Computed values

| Compound | Case | Theory | Remark | Result |
|---|---|---|---|---|
| OH-terminated amorphous SiO<sub>2</sub> (4.1 OH nm⁻²) | (cyclopentadienyl)tris(dimethylamido)hafnium adsorbed on a full inhibitor layer of butanoic acid (bound by nPrCOOH + OH* → C4H7O2* + H2O; 3.4 per nm²), less one molecule per cell,, 1.45 nm² surface unit cell | r²SCAN+rVV10 | one patch of a glass that a learned potential made; the slab has a lower form | d<sub>min</sub>(N_molecule–H_surface) 1.58 Å; precursor Hf height above the top non-hydrogen atom of the undisturbed layer 0.5 Å; net Bader charge on the adsorbed molecule 0.14 e |
| amorphous Si<sub>3</sub>N<sub>4</sub> with 4.3 NH<sub>2</sub> and 4.3 NH per 100 Å² of surface | (cyclopentadienyl)tris(dimethylamido)hafnium adsorbed, 1.16 nm² surface unit cell | r²SCAN+rVV10 | a lower, reacted state exists; one patch of a glass that a learned potential made; the slab has a lower form | d<sub>min</sub>(N_molecule–H_surface) 2.15 Å; net Bader charge on the adsorbed molecule 0.00 e |